{"compound": "HfMoSb₄", "space_group": "Cm", "method": "r2SCAN+rVV10", "E_form [eV atom⁻¹]": -0.26}
{"compound": "Ba₂HgBi", "space_group": "Fm3̄m", "method": "r2SCAN+rVV10", "E_form [eV atom⁻¹]": -0.90}
{"compound": "PtAuO₄", "space_group": "Cmmm", "method": "r²SCAN", "E_form [eV atom⁻¹]": -0.21}
{"compound": "PbSnI₄", "space_group": "P3m1", "method": "rev-vdW-DF2", "E_form [eV atom⁻¹]": -0.53}
{"compound": "Sn2Sb2PoTe4", "space_group": "P-3m1", "method": "optB86b-vdW", "E_form [eV atom⁻¹]": -0.17}
{"compound": "NaCaBi", "space_group": "Pnma", "method": "r²SCAN", "E_form [eV atom⁻¹]": -0.84}
{"compound": "ZrNCl", "space_group": "R-3m", "method": "r2SCAN+rVV10", "E_form [eV atom⁻¹]": -2.19}
{"compound": "Ni₆Ga₂C", "space_group": "Fm3̄m", "method": "r²SCAN", "E_form [eV atom⁻¹]": -0.23}
{"compound": "AgZr₂N₂I₂", "space_group": "R3̄m", "method": "r2SCAN+rVV10", "E_form [eV atom⁻¹]": -1.15}
{"compound": "NaBaP", "space_group": "P6₃/mmc", "method": "r2SCAN+rVV10", "E_form [eV atom⁻¹]": -0.94}
{"compound": "K₄ZnBi₂", "space_group": "R3̄m", "method": "r2SCAN+rVV10", "E_form [eV atom⁻¹]": -0.46}
{"compound": "Sr₃Ru(CN)₄", "space_group": "Cm", "method": "r2SCAN+rVV10", "E_form [eV atom⁻¹]": -0.61}
{"compound": "YbBeSi", "space_group": "P4/nmm", "method": "BEEF-vdW", "E_form [eV atom⁻¹]": -0.35}
{"compound": "zinc-blende ZnS", "method": "r²SCAN", "E_form [eV atom⁻¹]": -0.98, "experiment": "formation enthalpy = -206 kJ/mol (zincblende, 298.15 K)"}
{"compound": "Be₂GeF₆", "space_group": "C2", "method": "r2SCAN+rVV10", "E_form [eV atom⁻¹]": -3.04}
{"compound": "KCaPd2H4", "space_group": "P4/mmm", "method": "r²SCAN", "E_form [eV atom⁻¹]": -0.47}
{"compound": "Tl₂SnO₂", "space_group": "R3̄m", "method": "rev-vdW-DF2", "E_form [eV atom⁻¹]": -0.77}
{"compound": "NiP₈", "space_group": "Cm", "method": "r2SCAN+rVV10", "E_form [eV atom⁻¹]": -0.10}
{"compound": "Rb₂HgTe₂", "space_group": "Ibam", "method": "r²SCAN", "E_form [eV atom⁻¹]": -0.92}
{"compound": "antiperovskite MnFe₃N", "method": "r²SCAN", "E_form [eV atom⁻¹]": -0.08}
{"compound": "RbRh₂P₂", "space_group": "I4/mmm", "method": "r2SCAN+rVV10", "E_form [eV atom⁻¹]": -0.83}
{"compound": "MgIr₂Al", "space_group": "Fm3̄m", "method": "PBEsol", "E_form [eV atom⁻¹]": -0.64}
{"compound": "Ba3PbCl8", "space_group": "I4/mmm", "method": "r2SCAN+rVV10", "E_form [eV atom⁻¹]": -2.61}
{"compound": "LuPt₂Zn₃", "space_group": "P6/mmm", "method": "r²SCAN", "E_form [eV atom⁻¹]": -0.77}
{"compound": "Be₂B₃P₇O₂₄", "space_group": "P2/c", "method": "r2SCAN+rVV10", "E_form [eV atom⁻¹]": -2.51}
{"compound": "tetradymite-type Sb2Te2Se", "space_group": "R-3m", "method": "optB86b-vdW", "E_form [eV atom⁻¹]": -0.18}
{"compound": "OsB", "space_group": "P-6m2", "method": "PBEsol", "E_form [eV atom⁻¹]": -0.26}
{"compound": "CuCl (copper(I) chloride)", "space_group": "P3̄m1", "method": "r²SCAN", "E_form [eV atom⁻¹]": -0.52, "experiment": "CuCl (nantokite, F-43m): formation enthalpy = -137.2 kJ/mol, or -0.711 eV/atom (298 K)"}
{"compound": "YP₂O₆F", "space_group": "Cmcm", "method": "r²SCAN", "E_form [eV atom⁻¹]": -2.91}
{"compound": "TiAuCd₆", "space_group": "P4/nmm", "method": "r2SCAN+rVV10", "E_form [eV atom⁻¹]": -0.10}
{"compound": "TiOF (titanium(III) oxyfluoride)", "space_group": "Pmmn", "method": "rev-vdW-DF2", "E_form [eV atom⁻¹]": -3.18}
{"compound": "RbBa₂O", "space_group": "Cmme", "method": "r2SCAN+rVV10", "E_form [eV atom⁻¹]": -1.39}